Computed values

## InGaZnO4 in the amorphous phase, O atom (bonded to 2 Ga and 1 Zn; 3.56 Å from the defect) at an O vacancy holding one H (charge +1; as H on metal; the missing O was bonded to 2 Ga and 1 Zn; nearest metals Zn at 2.2 Å, Ga at 2.2 Å, Ga at 2.4 Å, Zn at 2.8 Å and Ga at 3.2 Å)
r²SCAN results
remark: such values missed their lab check; a learned potential made the glass
¹⁷O QCC (C_Q): 4.92 MHz
electric field gradient asymmetry parameter: 0.48

## a-InZnO (In:Zn = 1:5), O atom (bonded to 2 In and 1 Zn; 3.31 Å from the defect) at an O vacancy holding one H (charge +1; as H on metal; the missing O was bonded to 3 In; nearest metals In at 2.1 Å, In at 2.2 Å, In at 2.9 Å, In at 3.5 Å and Zn at 3.6 Å)
LAK on r2SCAN geometries results
remark: such values missed their lab check; a learned potential made the glass
¹⁷O QCC (C_Q): 4.77 MHz

## amorphous In-Ga-Zn oxide (In:Ga:Zn = 4:2:3), O atom (bonded to 1 In, 1 Ga and 2 Zn at 1.84 to 2.41 Å), defect-free, quenched sample 1
HSE06 on r2SCAN geometries results
remark: such values missed their lab check; a learned potential made the glass; the sign means little, as η is near 1
¹⁷O QCC (C_Q): -3.11 MHz

## In-Ga-Zn oxide (amorphous, 5:1:3 metal atomic ratio), O atom (bonded to 3 In and 1 Zn; 3.09 Å from the defect) at an O vacancy holding two H (charge 0; as two H on metals; the missing O was bonded to 3 In and 1 Zn; nearest metals In at 2.0 Å, In at 2.5 Å, Zn at 2.5 Å, In at 2.7 Å and In at 2.8 Å)
r²SCAN results
remark: such values missed their lab check; a learned potential made the glass; includes a lasting rearrangement of the glass
¹⁷O QCC (C_Q): 1.11 MHz
electric field gradient asymmetry parameter: 0.58

## amorphous In-Zn oxide (In:Zn = 1:3), O atom (bonded to 3 Zn at 1.89 to 1.92 Å), defect-free, quenched sample 1
LAK on r2SCAN geometries results
remark: such values missed their lab check; a learned potential made the glass
¹⁷O QCC (C_Q): 3.55 MHz

## amorphous Ga-Zn oxide (Ga:Zn = 1:2), O atom (bonded to 1 Ga and 3 Zn; 3.66 Å from the defect) at an O vacancy holding two H (charge 0; as two H on metals; the missing O was bonded to 2 Ga and 1 Zn; nearest metals Ga at 1.8 Å, Zn at 2.0 Å, Zn at 2.5 Å, Zn at 2.6 Å and Zn at 3.5 Å)
HSE06 on r2SCAN geometries results
remark: such values missed their lab check; a learned potential made the glass; includes a lasting rearrangement of the glass; the sign means little, as η is near 1
¹⁷O QCC (C_Q): -3.16 MHz

## a-GaZnO (Ga:Zn = 5:1), O atom (bonded to 3 Ga at 1.86 to 1.93 Å) (the 3rd highest in coupling of 3 such), defect-free, quenched sample 1
r²SCAN results
remark: such values missed their lab check; a learned potential made the glass
¹⁷O QCC (C_Q): 4.84 MHz
electric field gradient asymmetry parameter: 0.50

## In-Ga-Zn oxide (amorphous, 1:3:2 metal atomic ratio), O atom (neighbours Ga at 1.84 Å (which has 4 O), Zn at 1.88 Å (4 O), Ga at 1.91 Å (5 O); 3.22 Å from the defect) at interstitial H (charge -1; as H on metal; nearest metals Zn at 1.9 Å, In at 1.9 Å, Ga at 2.6 Å, In at 2.8 Å and Zn at 2.8 Å)
LAK on r2SCAN geometries results
remark: such values missed their lab check; a learned potential made the glass; usually not the lowest form at this charge; includes a lasting rearrangement of the glass
¹⁷O QCC (C_Q): 4.83 MHz
electric field gradient asymmetry parameter: 0.53